Simulation summary

Calculations on intermetallic Hf$_2$MoNi (No. 123) with GGA-PBEsol yield a mean density of states in a window of roughly ±0.2 eV centred on E$_F$ of 0.862 states/eV per atom, an average band velocity magnitude at E$_F$ of 3.551 10⁵ m/s, a Voigt–Reuss–Hill shear modulus of 61.60 GPa, an isotropic Young's modulus in the Voigt–Reuss–Hill (VRH) scheme of 164.4 GPa, an elastic modulus C$_{11}$ of 257.6 GPa and an elastic modulus C$_{12}$ of 138.3 GPa. Calculations on AlB$_2$N$_3$ (No. 44) (uniaxial [010] strain of -1.5%) with GGA-PBEsol yield a wavenumber of the lowest-lying optical phonon at the Brillouin zone centre (negative if imaginary) of 346.5 cm-1, a mean phonon thermal conductivity κ$_{ph}$ at a temperature of 300 K of 157.1 W m-1 K-1 and an average lattice thermal conductivity of the isotopically pure crystal at 300 K of 166.6 W m-1 K-1. Calculations on VRuCoSi3 (R3m) with r²SCAN+rVV10 yield a mean density of states in a window of roughly ±0.2 eV centred on E$_F$ of 0.596 states/eV per atom. Calculations on lonsdaleite Ge ((0001) plane strained biaxially by +2.4%) with r²SCAN yield a direction-averaged in-plane stress σ$_{ip}$ (positive for tension) of 3.757 GPa. Calculations on ordered HgSe$_{0.4}$Te$_{0.6}$ (No. 160) (uniaxial [1$\bar{1}$00] strain of +1.5%) with SevenNet-l3i5 (machine-learned potential) (remark: without LO-TO splitting) yield an ω$_{max}$(Γ) of 156 cm-1. Calculations on PbZnSSe (P63mc) (at 1 GPa) with DFT-LDA (remark: without LO-TO splitting) yield an ω$_{max}$(Γ) of 292 cm-1. With r²SCAN, we obtain for MgZn$_2$Se$_3$ (magnesium zinc selenide) (No. 8) a mean atomic volume of 24 A^3/atom. With GGA-PBEsol, we obtain for Fr$_2$K$_2$OBr$_2$ (No. 139) (in the Fr$_2$K$_2$OI$_2$ lattice) a wavenumber of the lowest-lying optical phonon at the Brillouin zone centre (negative if imaginary) of 26.94 cm-1. With TASK, we obtain for CsSnF$_2$Br (No. 8) (remark: doubtful) an average electron effective mass of 0.80 m_0. With r²SCAN, we obtain for intermetallic MoNi$_4$ (No. 87) ((001) plane strained biaxially by +1.5%) (remark: without LO-TO splitting) an ω$_{max}$(Γ) of 256 cm-1. Calculations on Zr$_3$Co$_4$Ge$_4$ (zirconium cobalt germanide) (No. 71) ((001) plane strained biaxially by -1.6%) with r²SCAN yield a mean atomic volume of 14 A^3/atom. Calculations on Ni7PdSi4 (I-42m) with mBEEF yield a mean atomic volume of 12 A^3/atom.